{"formula": "tetragonal PdCuIn4", "sg": "I422, no. 97", "case": "(100)-oriented surface, 9.9 Å thick", "xc": "DFT-r2SCAN", "work function Φ [eV]": 3.85}
{"formula": "tetragonal TaNi2Al5", "sg": "I4/mmm, no. 139", "case": "(100)-oriented surface, 9.8 Å thick", "xc": "DFT-HSE06", "work function Φ [eV]": 4.51}
{"formula": "β-ZrSi", "sg": "Cmcm", "case": "(100) surface, 11.2 Å film", "xc": "r2SCAN+D3(BJ)-ATM", "work function Φ [eV]": 3.96}
{"formula": "La2AsSb", "case": "(110) film, about 9 Å thick ({100} on the underlying cubic axes), with Y for the outermost La", "xc": "TM", "work function Φ [eV]": 4.15}
{"formula": "MoZn3", "sg": "Pm-3m", "case": "(111) surface, 6.6 Å film", "xc": "MS1", "work function Φ [eV]": 4.34}
{"formula": "tetragonal TaRu3Al2", "sg": "P4/mmm, no. 123", "case": "(110)-oriented surface, 8.7 Å thick", "xc": "DFT-r2SCAN", "work function Φ [eV]": 4.71}
{"formula": "LaRhGa", "sg": "P4/nmm", "case": "(100) surface, 4.3 Å film", "xc": "r2SCAN+D3(BJ)+SOC", "work function Φ [eV]": 3.33}
{"formula": "tetragonal Sc2AlSi2", "sg": "P4/mbm, no. 127", "case": "(100)-oriented surface, 16.4 Å thick", "xc": "DFT-r2SCAN", "work function Φ [eV]": 3.55}
{"formula": "tetragonal Fe2PtNi", "sg": "I4/mmm, no. 139", "case": "(100)-oriented surface, 7.3 Å thick", "xc": "r2SCAN+rVV10", "work function Φ [eV]": 4.75}
{"formula": "cubic NpO2", "sg": "Fm-3m, no. 225", "case": "(110)-oriented surface, 9.4 Å thick", "xc": "DFT-PBEsol", "remark": "doubtful", "work function Φ [eV]": 2.93}
{"formula": "VPtSe3Te", "case": "free-standing 2D crystal", "xc": "DFT-PBEsol", "remark": "doubtful", "work function Φ [eV]": 4.80}
{"formula": "hexagonal Nb4AlGeC2", "sg": "P-6m2, no. 187", "case": "(11-20)-oriented surface, 4.7 Å thick", "xc": "DFT-r2SCAN", "work function Φ [eV]": 3.88}